According to r2SCAN + T-matrix and Boltzmann transport, substitutional platinum on the gallium site (Pt_Ga) in GaInZnO4 in R3m (ordered structure, charge state -1, off-center Pt, free-carrier scattering neglected, defect concentration 1 × 10²⁰ cm⁻³, directionally averaged) (remark: this method missed its lab check on dopants that give free carriers; the defect's scattering is probably a little low; the real, disordered material conducts heat much less well) has a phonon heat conductivity at a temperature of 200 K of 25.6 W m-1 K-1, a phonon heat conductivity at a temperature of 400 K of 12.7 W m-1 K-1 and a phonon heat conductivity at a temperature of 600 K of 8.55 W m-1 K-1.
According to PBEsol (partly with r2SCAN force constants) + T-matrix and Boltzmann transport, interstitial Mg in zinc-blende AlP in F-43m (charge +2, no free-carrier scattering, 1e20 defects/cm³) (remark: the same calculation in r2SCAN missed its lab check on dopants that give free carriers; the defect's scattering is probably a little low) has a phonon heat conductivity at a temperature of 200 K of 83.6 W m-1 K-1, a phonon heat conductivity at a temperature of 400 K of 40.6 W m-1 K-1 and a phonon heat conductivity at a temperature of 600 K of 27.1 W m-1 K-1.
At the r2SCAN + T-matrix and Boltzmann transport level, substitutional lanthanum on the indium site (La_In) in wurtzite InN (neutral defects, 1 × 10²⁰ cm⁻³, directionally averaged) (remark: this method missed its lab check) shows a phonon heat conductivity at a temperature of 200 K of 94.2 W m-1 K-1, a phonon heat conductivity at a temperature of 400 K of 52.3 W m-1 K-1 and a phonon heat conductivity at a temperature of 600 K of 35.2 W m-1 K-1.
At the PBEsol (partly with r2SCAN force constants) + T-matrix and Boltzmann transport level, Mg on Zn's site in ZnTe in F-43m (neutral, 1e20 defects/cm³) (remark: the same calculation in r2SCAN missed its lab check; the change in the bonds probably reaches beyond the atoms calculated) shows a phonon heat conductivity at a temperature of 200 K of 26.6 W m-1 K-1, a phonon heat conductivity at a temperature of 400 K of 12.8 W m-1 K-1 and a phonon heat conductivity at a temperature of 600 K of 7.80 W m-1 K-1.